DFT results

Compound	Symmetry	Method	Result
Hf₃InB	Pm3̄m	DFT-r2SCAN	elastic constant C11 297 GPa; elastic constant C12 49.0 GPa; elastic constant C44 79.7 GPa
tetragonal silver monoxide	-	DFT-r2SCAN	elastic constant C16 2.0 GPa
NH₄Sn(SO₄)F	P2₁/c	r2SCAN+rVV10	elastic constant C46 3.2 GPa
V₂OF₅	P1	r2SCAN+U	elastic constant C24 -27.3 GPa; elastic constant C25 0.6 GPa; elastic constant C26 -2.2 GPa; elastic constant C34 -0.9 GPa; elastic constant C35 -1.1 GPa; elastic constant C36 -1.8 GPa
Sc₄Pt₂AgGa	R3̄m	DFT-r2SCAN	elastic constant C11 182 GPa; elastic constant C12 92.1 GPa; elastic constant C13 82.5 GPa; elastic constant C33 188 GPa; elastic constant C44 39.8 GPa; elastic constant C14 -12.1 GPa
WSb₃(PO₄)₆	R3	r2SCAN+U	elastic constant C11 81.0 GPa; elastic constant C12 29.4 GPa; elastic constant C13 54.9 GPa; elastic constant C33 98.6 GPa; elastic constant C44 42.4 GPa; elastic constant C14 -6.2 GPa
Ca₂Ni₂Zn₃	C2/m	DFT-r2SCAN	elastic constant C46 5.2 GPa
SrLaIr	P2₁/m	DFT-r2SCAN	elastic constant C11 59.7 GPa; elastic constant C12 50.8 GPa; elastic constant C13 23.8 GPa; elastic constant C22 68.6 GPa; elastic constant C23 22.2 GPa; elastic constant C33 50.2 GPa
LiSr₂Ge₃	Fmmm	DFT-r2SCAN	elastic constant C44 30.1 GPa; elastic constant C55 40.5 GPa; elastic constant C66 28.1 GPa
CrB-type HfAl	-	DFT-r2SCAN	elastic constant C11 190 GPa; elastic constant C12 70.0 GPa; elastic constant C13 103 GPa; elastic constant C22 252 GPa; elastic constant C23 56.1 GPa; elastic constant C33 222 GPa
TiRh₆In₅	Cmmm	DFT-r2SCAN	elastic constant C44 89.1 GPa; elastic constant C55 85.7 GPa; elastic constant C66 81.5 GPa
ordered SrHf₀.₇₅Zr₀.₂₅O₃	P1̄	DFT-r2SCAN	elastic constant C24 0.8 GPa; elastic constant C25 0.0 GPa; elastic constant C26 -0.1 GPa; elastic constant C34 1.2 GPa; elastic constant C35 0.1 GPa; elastic constant C36 -0.2 GPa
yttrium oxysulphate	C2/c	DFT-r2SCAN	elastic constant C11 180 GPa; elastic constant C12 110 GPa; elastic constant C13 95.0 GPa; elastic constant C22 222 GPa; elastic constant C23 84.0 GPa; elastic constant C33 207 GPa
Ag₄Au₄Ga	I4/mmm	DFT-r2SCAN	elastic constant C11 170 GPa; elastic constant C12 87.6 GPa; elastic constant C13 111 GPa; elastic constant C33 144 GPa; elastic constant C44 33.3 GPa; elastic constant C66 9.3 GPa
Er₂Rh₃Ge	R3̄m	DFT-r2SCAN	elastic constant C11 256 GPa; elastic constant C12 80.8 GPa; elastic constant C13 110 GPa; elastic constant C33 287 GPa; elastic constant C44 34.7 GPa; elastic constant C14 7.0 GPa
C₃H₁₀CdCl₃N	Pnma	r2SCAN+rVV10	elastic constant C11 25.5 GPa; elastic constant C12 9.0 GPa; elastic constant C13 9.0 GPa; elastic constant C22 38.8 GPa; elastic constant C23 9.8 GPa; elastic constant C33 25.1 GPa